First-principles data

Formula & Symmetry & Case & Functional & Remark & Result \\
\hline
AlCrO4H2 & Pm & temperature: 300, grain: 20, mass of: Al, mass: 52.0 & Boltzmann equation in r2SCAN+U, with Al's mass set to 52 & - & r2SCAN+U BTE mode-averaged phonon linewidth normalized by frequency at room temperature with mass substitution on one element 0.73 %; relative coherence contribution to the lattice thermal conductivity at room temperature (BTE, r2SCAN+U, mass of one element modified) 0.73 %; proportion of heat-carrying phonon scattering caused by 4-phonon interactions at room temperature (Peierls-Boltzmann equation, r2SCAN with a Hubbard U correction, one element assigned a different mass) 2.8 %; phonon MFP at 50% κL accumulation at room temperature from the r2SCAN+U BTE with the atomic mass of one element modified 55.9 nm \\
InBi2O5 & Pnma & - & r²SCAN & - & atomic volume 14.8 A^3/atom \\
GaNaTe3 & Pnma & temperature: 600, bands: hse06, carriers: electrons, doping: 19 & r2SCAN's bands fitted to HSE06's (with spin-orbit coupling) & - & input bandgap (HSE06+SOC) 1.29 eV \\
Hf3CaS6 & I41/amd & - & r2SCAN+rVV10 & - & atomic volume 21.7 A^3/atom \\
VMg3O4 & Pm-3m & temperature: 300 & HSE & without scattering by spins & phonon thermal conductivity in the direction of highest conductivity at room temperature from HSE06 Boltzmann transport calculations 44.25 W/m·K; isotropic average of κl at room temperature in the absence of isotopic disorder (HSE06 Boltzmann transport calculation) 46.23 W/m·K; phonon thermal conductivity along a at room temperature from the BTE with HSE06 force constants 44.25 W/m·K; lattice contribution to the thermal conductivity along b at room temperature (Boltzmann transport, HSE06 hybrid functional) 44.25 W/m·K; HSE06 lattice thermal conductivity κ_lat in the c direction at room temperature from the phonon Boltzmann equation 44.25 W/m·K \\
Re2Mo10ThPbSe6S10 & P-1 & - & HSE & - & theoretical E_gap 1.48 eV \\
Be2Pt2Y & I4/mmm & - & DFT-LDA & - & bulk modulus B0 149 GPa \\
Ba8Pd3Pt2 & C2/m & - & the Boltzmann equation for a metal (on r2SCAN's electron-phonon coupling, with PBEsol's spin-orbit correction) & - & electron mean free path λ at room temperature (r2SCAN, with any SOC correction) 10.5 nm; phonon contribution to the electrical resistivity at room temperature at the r2SCAN level, with any spin-orbit coupling (SOC) correction included 49.51 μΩ·cm; r2SCAN resistivity of a square wire of width 8 nm at room temperature, including any spin-orbit correction 82.9 μΩ·cm; Drude relaxation time at room temperature (r2SCAN, with any spin-orbit correction) 23.6 fs; ρ_max/ρ_min over directions (r2SCAN, SOC-corrected where applicable) 1.85; ρph(300 K) along the best-conducting direction (r2SCAN, SOC-corrected where applicable) 40.66 μΩ·cm \\